Crystal; Symmetry; System; Method; Computed Eg (direct) [eV]; experiment
wurtzite MgSe; P6₃mc, hexagonal; -0.75% uniaxial strain parallel to [11-20]; DFT-HSE06; 3.694; unstrained MgSe (zinc blende, F-43m): band gap 4.05 eV (300 K)
CdBaS₂O₈; R-3, rhombohedral; in the BaMgS₂O₈ lattice; DFT-r2SCAN; 5.796; -